Computed values

Q: What does rev-vdW-DF2//r²SCAN+rVV10 give for the etch step (*Si)SiF3 + *Si-F → *Si-*Si + SiF4(g) (SiF4 leaving, with a neighbour's F; once the site has reacted with 2 F2) on F-terminated Si(110) (one F per surface Si atom) (1.25 nm² cell) (remark: r2SCAN+rVV10 missed its lab check on barriers; a higher saddle may lie on the way; the saddle covers only a later part of the step)?
A: The activation barrier is 1.07 eV.